First-principles data

Q: What does HSE06 hybrid DFT give for Ca on Sc's site in CaSc2S4 [Pnma] (site 4c at 0.06 0.25 0.39) (remark: further charges may be stable)?
A: The transition level above valence band (0/-1) is 0.03 eV and the transition level below conduction band (0/-1) is 2.24 eV.

Q: What does r²SCAN+U give for a (01-12) slab of CaNi(CO3)2 [No. 148] (outermost layer C, subsurface O)?
A: The filled surface states above valence top is 0.30 eV, the empty surface states below conduction bottom is 0.13 eV and the tensile surface stress averaged over directions is 0.6 N/m.

Task: estimate the r²SCAN with HSE06 band edges result for interstitial Al in SrAl2S4 [Fddd] (in the growth that favours it most).
Answer: formation energy with Fermi level in mid gap 2.07 eV

Q: What does r2SCAN meta-GGA give for the (001) surface of AgCu3F9 [P21/m] (ending in 2 F over Ag)?
A: The surface energy is 0.6 J/m².

Task: estimate the r²SCAN+rVV10 result for a (100) slab of PNF2 [No. 36] (outermost layer F, subsurface PN).
Answer: tensile surface stress averaged over directions 0.0 N/m

Q: What does r²SCAN with HSE06 band edges give for a S-on-As antisite defect in CuGeAsS [No. 160] (in the growth environment that most promotes this defect) (remark: further charges may be stable)?
A: The formation energy with Fermi level at valence band top (charge +1) is 0.91 eV and the formation energy with Fermi level at valence band top (charge -1) is 2.04 eV.

Q: What does r2SCAN meta-GGA give for a (101) slab of CuAuSn [No. 139] (outermost layer half a layer of Cu, subsurface Sn)?
A: The surface energy is 1.0 J/m².

Task: estimate the HSE06 hybrid DFT result for a defect pair of substitutional N on the As site and a Ga vacancy in GaAs (remark: another spin is within 0.1 eV).
Answer: net spin moment (charge -1) 2 μB